Crystal & Space group & Case & Functional & Effective mass of electrons [m₀] \\
\hline
ordered Sc$_{0.5}$In$_{0.5}$N & R3m & pressure: 10 GPa & vdW-DF-cx & 0.22 \\